Computed values

Formula  System  Method  Remark  Bader charge of the reacting Ti atom at the transition state [e]  Bader charge of the reacting N atom at the transition state [e]  Bader charge of the reacting C atom at the transition state [e]  Bader charge of the reacting H atom at the transition state [e]
clean TiN(100) surface  reaction RuCp2 → C10H9Ru* + H* (by C-H scission, with the H going to the surface's N; RuCp2 = bis(cyclopentadienyl)ruthenium) at a full inhibitor layer of pyridine (bound by pyridine → C5H4N* + ½ H2; 4.5 per nm²), less one molecule per cell,, 1.78 nm² cell  r²SCAN+rVV10  an unconfirmed saddle; other bonds change too; the inhibitors move aside, over an unknown barrier  1.89  -1.73  -0.45  0.36